| formula | system | functional | remark | activation barrier (from the adsorbed state) [eV] | transition-state energy (relative to the separated reactants) [eV] | reverse barrier (from the adsorbed products) [eV] |
|---|---|---|---|---|---|---|
| α-cristobalite SiO2(101) with 4.9 NH2 per nm² | etch step (*O)SiF3 + Cl2(g) → *OCl + SiClF3(g) (Cl2 breaking the last Si-O back bond; once the site has reacted with 2 HF), 1.63 nm² cell | HSE06-D3(BJ)//r²SCAN+rVV10 with a ωB97M-V cluster correction | r2SCAN+rVV10 missed its lab check on barriers; a lower path may exist; the surface is metastable, as it has a lower form | 3.72 | 3.31 | 2.07 |